At the WC level, hexagonal AlB2 (space group P6/mmm, No. 191) (remark: doubtful: it includes the strain energy of another functional's geometry) shows a formation energy of -0.07 eV per atom. Experimentally, AlB2 (P6/mmm) has a formation enthalpy of -16 kcal/mol (298 K).
According to PET-OMAD-S (machine-learned potential), orthorhombic Sc3AlN4 (space group Pmmm, No. 47) has a formation energy of -1.83 eV per atom.
According to DFT (LDA), triclinic SiGe3S4Se4 (space group P1, No. 1) has a formation energy of -0.37 eV per atom.
At the PBE+D3(BJ) level, rhombohedral Ga2AlB2P5 (space group R3m, No. 160) (remark: doubtful: it includes the strain energy of another functional's geometry) shows a formation energy of -0.22 eV per atom.